Calculations on Sn incorporated on the Sb sublattice (site 2 of 3) in monoclinic In5As2Sb3 in Cm (1-in-9 replacement) with optB88-vdW (remark: doubtful: it includes the strain energy of another functional's geometry) yield a substitutional energy of 0.7 eV. Calculations on In2Sn7 in P-31m with DFT (r2SCAN) yield a volume per atom of 27 Å3/atom. With DFT-PBEsol, we obtain for orthorhombic SnGe6Se3S2Te2 in Imm2 (remark: doubtful: the cell and its end members may not have kept one structure) a ΔE_mix vs. Imm2 SnGe6Se5Te2 and Imm2 SnGe6S5Te2 of 1.183 meV per atom. With SevenNet-0 (machine-learned potential), we obtain for Ti2Co3Ge in P63/mmc (remark: without LO-TO splitting) an ω_max(Γ) of 358 1/cm. With mBEEF, we obtain for a neutral Ge vacancy in Sn2GeSi in P63mc (32-atom cell) a density of states N(E) averaged over approximately E_F ± 0.4 eV of 0.255 states/eV per atom. Calculations on tetragonal TiRh2Sn in I4/mmm with DFT-PBEsol (remark: without LO-TO splitting) yield an ω_max(Γ) of 253 1/cm. With DFT-PBEsol, we obtain for a (100) slab of stannite CFTS (5.4 Å slab) (remark: not the ground state) a γ_surf of 0.7 J/m^2. Calculations on orthorhombic Pd7PtSn in Fmm2 with DFT-PBEsol yield a ΔH_f of -0.2 eV atom⁻¹.